monoclinic CaGeAs2O8 (C2/m)
functional: r2SCAN+D3(BJ)
remark: without LO-TO splitting
highest phonon wavenumber at q = 0 (without LO–TO splitting): 949 cm^-1

tetragonal InSc2MgN (P4/mmm)
functional: N12
remark: without LO-TO splitting
highest phonon wavenumber at q = 0 (without LO–TO splitting): 467 cm^-1

monoclinic BaHOAt (C2/m)
functional: HSE06
ρ: 5.133 g/cm³
mean distance to the closest neighbouring atom: 1.980 Å
lattice constant a: 12.98 Å
unit-cell edge length b: 4.685 Å
lattice constant c: 8.196 Å
angle β between the conventional lattice vectors a and c: 108.9 deg

orthorhombic Pt2Ta (Immm)
functional: rVV10
formation energy: -0.71 eV/atom